Simulation summary

K2Mg2SbBi (P4mm) / optPBE-vdW (remark: doubtful) / direction-averaged hole mass mh (harmonic mean): 0.252 m_0
CsHgInF6 (P312) / MS-B86bl (remark: doubtful) / direction-averaged hole mass mh (harmonic mean): 8.063 m_0
CaB2O4 (Cccm) / N12 (remark: doubtful) / direction-averaged hole mass mh (harmonic mean): 1.459 m_0
Mg2Ge2P3Bi (C2) / r²SCAN+SOC / direction-averaged hole mass mh (harmonic mean): 0.236 m_0
Al3BP2As2 (Pmm2) / DFT (r2SCAN) / direction-averaged hole mass mh (harmonic mean): 0.318 m_0 / Hill-averaged shear modulus GH: 56.63 GPa / polycrystalline Young's modulus (Hill): 141.3 GPa / Voigt-Reuss-Hill Poisson ratio ν_VRH: 0.247 / hardness (Vickers, empirical estimate): 8.551 GPa
NaCd2AlS4 (I-42m) / DFT (r2SCAN) / direction-averaged hole mass mh (harmonic mean): 0.843 m_0
Rb4HClBr2 (P2/m) / optB88-vdW (remark: doubtful) / direction-averaged hole mass mh (harmonic mean): 4.243 m_0
CaMg2NP (P4/mmm) / DFT (PBEsol) (remark: doubtful: the gap is so narrow that the bands may be inverted) / direction-averaged hole mass mh (harmonic mean): 0.120 m_0